crystal, system, theory, remark, result
"freestanding HfO2 membrane with (110) faces and 8 cation layers, derived from the tetragonal P42/nmc polymorph", "indexed on a 3.6 × 3.6 × 5.2 Å cell, with 2 H2O taken up on each face per 26 Å² cell", one-shot HSE06 on r²SCAN+rVV10 orbitals and geometries, this method missed its lab check; it may have no barrier to the lower form; sensitive to the arrangement of H; only metastable; the k-mesh can miss a band edge, ionisation energy from the bulk band edge (mean of both faces) 6.67 eV
unsupported (111) nanosheet comprising 5 cationic layers of m-ZrO2 (P21/c), with 1 × (O replaced by 2 F) on each face per 49 Å² cell, r²SCAN+rVV10, not checked against measurements; the k-mesh can miss a band edge, average ionization potential of the two surfaces 7.84 eV; Eea averaged over the two sides 3.63 eV; calculated band gap (counting any surface states) 4.2 eV
a free-standing (111) film of 5 cation layers cut from monoclinic (P21/c) Hf0.5Zr0.5O2, "Hf and Zr in alternate planes, with 5 H2O taken up on each face per 49 Å² cell", r²SCAN+rVV10, not checked against measurements; some molecules are loosely bound and turn easily; sensitive to the arrangement of H; the k-mesh can miss a band edge, ionization potential (IP) at the face with the higher vacuum level 5.49 eV; ionisation energy on the lower-vacuum-level side 5.40 eV; E_vac − E_CBM at the surface with the higher vacuum level 1.09 eV; electron affinity Eea of the termination with the lower vacuum energy 1.00 eV; calculated band gap (counting any surface states) 4.4 eV